(101)-oriented α-cristobalite SiO2 with a single-silanol surface concentration of 4.9 × 10¹⁴ cm⁻², surface O atom (bonded to H and Si, and to Mn of the adsorbate; level with the adsorbate-free surface's top heavy atom) beside the adsorbed product of the step O-Mn(EtCp)* + H2O → O-Mn(OH)* + EtCpH (earlier: Mn(EtCp)2 binds at O-H and loses EtCp as EtCpH), at a coverage of 0.61/nm²; r2SCAN ΔSCF on r2SCAN+rVV10 geometries (remark: its lab check passed, but had no case like this; the product may have lower forms); O 1s binding energy (referenced to the vacuum level of the adsorbate-free surface, calibrated to one measured line) 539.64 eV; O 1s relative binding energy (substrate line set to zero) 1.67 eV; initial-state part of BE(O 1s) − BE(substrate O 1s) 1.27 eV; O 1s final-state shift vs. the substrate line 0.40 eV